Computed values

galena (PbS) (Fm-3m); DFT (PBEsol); aggregate compressional wave velocity VP 3.644 km s⁻¹; transverse elastic wave velocity in the polycrystal 2.043 km s⁻¹; ΘD (elastic) 229.4 K [expt.: longitudinal speed of sound 3450 m/s (300 K, ultrasonic pulse-echo), transverse speed of sound 1900 m/s (300 K, ultrasonic pulse-echo), Debye temperature 228 K]
rocksalt cadmium monoxide, P = 2 GPa; DFT (PBEsol); aggregate compressional wave velocity VP 5.201 km s⁻¹; transverse elastic wave velocity in the polycrystal 2.482 km s⁻¹; ΘD (elastic) 354.6 K [expt.: CdO (cubic, Fm-3m) at ambient pressure: Debye temperature 415 K]
ordered Al0.75In0.25P (P-43m, cubic); PET-OMAD-S (machine-learned potential); aggregate compressional wave velocity VP 6.462 km s⁻¹; transverse elastic wave velocity in the polycrystal 3.492 km s⁻¹; ΘD (elastic) 416.9 K
NaIn (Fd-3m, cubic); PET-OMat-S (machine-learned potential); aggregate compressional wave velocity VP 2.792 km s⁻¹; transverse elastic wave velocity in the polycrystal 1.462 km s⁻¹; ΘD (elastic) 163.8 K
beryllium telluride (F-43m, cubic), under biaxial strain of +0.8% in the (001) plane; DFT (PBEsol); aggregate compressional wave velocity VP 4.712 km s⁻¹; transverse elastic wave velocity in the polycrystal 2.828 km s⁻¹; ΘD (elastic) 331.2 K
CoOsAl2 (P4/mmm, tetragonal); DFT (PBEsol); aggregate compressional wave velocity VP 6.178 km s⁻¹; transverse elastic wave velocity in the polycrystal 3.471 km s⁻¹; ΘD (elastic) 494.9 K
WRuGe2 (Fm-3m, cubic); PET-MAD-S 1.6 (machine-learned potential); aggregate compressional wave velocity VP 4.802 km s⁻¹; transverse elastic wave velocity in the polycrystal 2.345 km s⁻¹; ΘD (elastic) 322.8 K
AlBP2 (P-4m2, tetragonal), +1% axial strain in the [100] direction; DFT (PBEsol); aggregate compressional wave velocity VP 8.994 km s⁻¹; transverse elastic wave velocity in the polycrystal 5.330 km s⁻¹; ΘD (elastic) 700.7 K
common salt; DFT (PBEsol); aggregate compressional wave velocity VP 4.620 km s⁻¹; transverse elastic wave velocity in the polycrystal 2.650 km s⁻¹; ΘD (elastic) 313.3 K [expt.: longitudinal speed of sound 4.549 km/s (halite), transverse speed of sound 2.59 km/s (halite, isotropic polycrystalline average), Debye temperature 281 K (298 K, calorimetric, room temperature fit)]
rock-salt ZnO (Fm-3m), at 12 GPa; PET-OMAD-S (machine-learned potential); aggregate compressional wave velocity VP 6.923 km s⁻¹; transverse elastic wave velocity in the polycrystal 3.396 km s⁻¹; ΘD (elastic) 542.1 K [expt.: ZnO (P63mc) at ambient pressure: longitudinal speed of sound 6.4 km/s (300 K), transverse speed of sound 2835 m/s (ceramic, microwave sintered, extrapolated to zero porosity, ultrasonic velocity); ZnO (wurtzite, P63mc) at ambient pressure: Debye temperature 400 K (300 K)]
Au3Pb (Pm-3m, cubic); EAM (force field); aggregate compressional wave velocity VP 2.831 km s⁻¹; transverse elastic wave velocity in the polycrystal 1.042 km s⁻¹; ΘD (elastic) 129.7 K
zinc telluride, +1% axial strain in the [111] direction; DFT (PBEsol); aggregate compressional wave velocity VP 3.810 km s⁻¹; transverse elastic wave velocity in the polycrystal 2.054 km s⁻¹; ΘD (elastic) 224.7 K [expt.: unstrained ZnTe (F-43m): longitudinal speed of sound 3.8 km/s (298 K), Debye temperature 223 K]